Simulation summary

[r2SCAN+rVV10] K3AmAs2S8 in C2/c: average volume per atom = 27.1 A^3/atom